Calculated properties

orthorhombic Ir1 Pt1 Sr1 (#74) by DFT-r2SCAN -> magnetic moment on the iridium atom 0.14 Bohr magnetons
Ac3FeO6 (Cmc21) by r²SCAN+U -> magnetic moment on the iron atom 3.75 Bohr magnetons
tetragonal Cr1 Pt8 (#139) by DFT-r2SCAN -> magnetic moment on the chromium atom 2.92 Bohr magnetons
triclinic C12H14Cl6N2Pu (#2) by r²SCAN+rVV10 -> magnetic moment on the plutonium atom 3.84 Bohr magnetons